First-principles data

A15 Nb3Au by DFT (r2SCAN) → calculated density 11.1 g cm⁻³
yttrium gold silicide (YAu6Si2) (#123) by DFT (r2SCAN) → plasma energy 5.18 eV, RMS Fermi velocity 7.72 ×10⁵ m/s, ρ·λ 14.7 ×10⁻¹⁶ Ω m², minimum plasma frequency 5.00 eV, max. plasma freq. 5.27 eV, ρ × λ (best axis) 14.5 ×10⁻¹⁶ Ω m²
KCoB4O6F3 (#14) by r2SCAN+U → spacing between the uppermost valence band and the next one of like spin 0.00 eV, magnitude of the VBM offset between spin channels 0.24 eV
potassium cobalt osmium phosphide (KCoOsP2) (#119) by DFT (r2SCAN) → interband contribution to ε_2 at 3 eV 7.5, interband contribution to ε_2 at 5 eV 4.3
sodium thallium rhodium chloride (Na2TlRhCl6) (#146) by r2SCAN+rVV10 → atomic volume 25 Å^3/atom
Ho(IO3)3 (#14) by hybrid DFT (HSE06) (remark: 4f levels left out) → calculated minimum direct band gap 5.11 eV, calculated band gap with SOC 5.00 eV, calculated lowest direct bandgap including spin-orbit interaction 5.01 eV
Cs2PdBr3F (Amm2) by r2SCAN+rVV10 → F 2p PDOS per atom integrated over occupied states 5.7, occupied F 2p band centre relative to the VBM -3.42 eV
silver aluminum sulfide (AgAlS2) (#166) by DFT (r2SCAN) → E_f -0.9 eV/atom
cesium carbide (CsC10) (#204) by DFT (r2SCAN) → shortest C–C distance 1.42 Å, Cs–C nearest-neighbor distance 3.43 Å
NiCu2Zn (C2/m) by DFT (r2SCAN) → Ni 3d contribution to N(E_F) in states per eV per Ni atom 0.55, Cu 3d contribution to N(E_F) in states per eV per Cu atom 0.095, Zn 3d contribution to N(E_F) in states per eV per Zn atom 0.010
tantalum gold nitride (Ta3AuN) (#63) by DFT (r2SCAN) → Ta–N nearest-neighbor distance 2.11 Å, Ta–Au nearest-neighbor distance 2.82 Å
rock-salt YbTe by r2SCAN+rVV10 → Yb 5d contribution to N(E_F) in states per eV per Yb atom 0.038, Yb 4f contribution to N(E_F) in states per eV per Yb atom 0.81, Te 5s contribution to N(E_F) in states per eV per Te atom 0.00, Te 5p contribution to N(E_F) in states per eV per Te atom 0.026